Calculated properties

Within r2SCAN meta-GGA, Sc2Au2Sn (space group P4/mbm) is found to have a resistivity times mean free path along worst axis of 43.2 ×10⁻¹⁶ Ω m².

Within r2SCAN meta-GGA, NbV6Mo (space group Amm2) is found to have a net moment of 0.0 μB/atom.

HgCdGeO4 (space group Cmcm) was studied in r2SCAN meta-GGA, where its mean Bader charge (Hg) equals 1.05 e, its mean Bader charge (Cd) equals 1.39 e, its mean Bader charge (Ge) equals 2.42 e and its mean Bader charge (O) equals -1.22 e.

Within r2SCAN meta-GGA, Ca3Ag2 (space group Immm) is found to have an interband ε2 (3 eV) of 2.2 and an interband ε2 (5 eV) of 3.1.

Rb2ReBr4F2 (space group C2/m) was studied in r²SCAN+rVV10, where its electron density of states mass equals 11 m_e, its effective density of conduction states at 300 K equals 8.8e+20 per cm³, its distance to the next conduction band of its spin equals 0.61 eV, its hole mass equals 5.3 m_e, its hole density of states mass equals 5.5 m_e and its effective density of valence states at 300 K equals 3.3e+20 per cm³.

VRh2Pt (space group Ama2) was studied in r2SCAN meta-GGA, where its electrons per atom (filled shells, V 3d) equals 3.8, its band centre from the Fermi level (filled shells, V 3d) equals -2.48 eV, its electrons per atom (filled shells, Rh 4d) equals 8.2, its band centre from the Fermi level (filled shells, Rh 4d) equals -3.24 eV, its electrons per atom (filled shells, Pt 5d) equals 8.8 and its band centre from the Fermi level (filled shells, Pt 5d) equals -4.39 eV.

Within r²SCAN+rVV10 shifted to the HSE06 gap, LaIn2PuTe4 (space group P2/m) is found to have a refractive index at 589 nm (along b) of 3.71, a refractive index at 589 nm (perpendicular to the ab plane) of 3.77 and a refractive index at 589 nm (along a) of 3.87.

arsenopyrite-type rhodium diphosphide (space group P2_1/c) was studied in GW (G₀W₀@r²SCAN), where its quasiparticle weight at valence top equals 0.77 and its quasiparticle weight at conduction bottom equals 0.76.